| compound | space group | case | functional | result |
|---|---|---|---|---|
| Bi2O2S (bismuth oxysulfide) | Pnnm | S 2p level, reference: 2H-TaS2, in space group 194 | DFT-r2SCAN | binding energy from the valence band top 159.52 eV; binding energy shift -1.29 eV; initial state part of the shift -1.39 eV; screening part of the shift 0.10 eV |
| Ag2GeS3 | Cmc21 | Ag 3d level, reference: silver, in space group 225 | DFT-r2SCAN | binding energy from the valence band top 367.38 eV; binding energy shift -0.92 eV; initial state part of the shift -1.79 eV; screening part of the shift 0.87 eV |
| VO2 (vanadium dioxide) | Pmma | O 1s level | DFT-HSE06 | binding energy from the valence band top 527.17 eV |
| BaCoOS | Cmcm | S 2p level, reference: 2H-TaS2, in space group 194 | DFT-r2SCAN | binding energy from the valence band top 161.12 eV; binding energy shift 0.31 eV; initial state part of the shift -0.31 eV; screening part of the shift 0.61 eV |
| m-zirconia | - | Zr 3d5/2 level | DFT-HSE06 | binding energy from the valence band top 178.05 eV |
| Bi2GeS4 | R-3m | S 2p level, reference: 2H-TaS2, in space group 194 | DFT-r2SCAN | binding energy from the valence band top 160.72 eV; binding energy shift -0.09 eV; initial state part of the shift 0.06 eV; screening part of the shift -0.14 eV |
| Ba2SrWO6 | R-3 | Sr 3d core level, reference: strontium, in space group 225 | DFT-r2SCAN | binding energy from the valence band top 130.31 eV; binding energy shift -3.89 eV; initial state part of the shift -5.57 eV; screening part of the shift 1.67 eV |
| Ga3AlP4 | I-42m | Al 2p core level, reference: aluminium, in space group 225 | DFT-r2SCAN | binding energy from the valence band top 72.55 eV; binding energy shift -0.15 eV; initial state part of the shift -0.91 eV; screening part of the shift 0.77 eV |
| AgMg2GaTe4 | I-42m | Te 3d5/2 level | DFT-HSE06 | binding energy from the valence band top 568.85 eV |
| La3Au3Sb4 | I-43d | Sb 3d5/2 level | DFT-HSE06 | binding energy from the valence band top 524.52 eV |
| Ge2SeS | P21/m | S 2p3/2 level | DFT-HSE06 | binding energy from the valence band top 161.10 eV |
| GaAl3O6 | R-3 | Al 2p level, reference: aluminium, in space group 225 | DFT-r2SCAN | binding energy from the valence band top 71.91 eV; binding energy shift -0.79 eV; initial state part of the shift -3.20 eV; screening part of the shift 2.41 eV |
| LiNbO2 | P63/mmc | Nb 3d core level, reference: niobium, in space group 229 | DFT-r2SCAN | binding energy from the valence band top 204.61 eV; binding energy shift 2.31 eV; initial state part of the shift 1.54 eV; screening part of the shift 0.77 eV |
| α-Ga4GeO8 | - | O 1s level, reference: IrO2, in space group 136 | DFT-r2SCAN | binding energy from the valence band top 528.81 eV; binding energy shift -1.19 eV; initial state part of the shift -3.13 eV; screening part of the shift 1.94 eV |
| BaSi7N10 | Pc | Si 2p3/2 level | DFT-HSE06 | binding energy from the valence band top 99.32 eV |
| Mg3Nb6O11 | P-3m1 | Mg 2p3/2 core level | DFT-HSE06 | binding energy from the valence band top 49.91 eV |
| Ruddlesden-Popper strontium orthostannate | I4/mmm | O 1s level | DFT-HSE06 | binding energy from the valence band top 526.42 eV |
| Ag3NSeO3 | R3c | N 1s level, reference: TiN, in space group 225 | DFT-r2SCAN | binding energy from the valence band top 396.81 eV; binding energy shift -0.36 eV; initial state part of the shift -1.02 eV; screening part of the shift 0.67 eV |
| olivine-type calcium orthogermanate | - | Ca 2p3/2 level | DFT-HSE06 | binding energy from the valence band top 342.40 eV |
| In4As3P | P-43m | P 2p3/2 level | DFT-HSE06 | binding energy from the valence band top 127.91 eV |
| CaFeSi2O6 hedenbergite | - | O 1s level, reference: IrO2, in space group 136 | DFT-r2SCAN | binding energy from the valence band top 532.58 eV; binding energy shift 2.58 eV; initial state part of the shift 0.14 eV; screening part of the shift 2.44 eV |
| rhombohedral boron carbide | R-3m | B 1s level, reference: ZrB2, in space group 191 | DFT-r2SCAN | binding energy from the valence band top 186.73 eV; binding energy shift -1.17 eV; initial state part of the shift -1.89 eV; screening part of the shift 0.71 eV |
| Cu2CdSiSe2S2 | C2 | Cu 2p level, reference: copper, in space group 225 | DFT-r2SCAN | binding energy from the valence band top 932.28 eV; binding energy shift -0.42 eV; initial state part of the shift -1.55 eV; screening part of the shift 1.14 eV |
| Al5C3N | P63mc | Al 2p level, reference: aluminium, in space group 225 | DFT-r2SCAN | binding energy from the valence band top 72.88 eV; binding energy shift 0.18 eV; initial state part of the shift -1.11 eV; screening part of the shift 1.29 eV |